Computed values

Task: estimate the PBE+D3(BJ) result for SbB5N6 (space group R32).
Answer: average volume per atom 10.4 Å3/atom

Q: What does r²SCAN give for Mo3SSe5 (space group P3m1)?
A: The calculated bandgap energy is 0.00 eV.

Q: What does PET-MAD-S 1.6+D3(BJ) (machine-learned potential) give for ordered In0.25Ga0.75Te (space group P3m1)?
A: The average volume per atom is 31.5 Å3/atom.

Q: What does PBE+U give for copper nickel niobium oxide (CuNiNbO4) (space group P4122)?
A: The formation energy per atom is -1.89 eV/atom.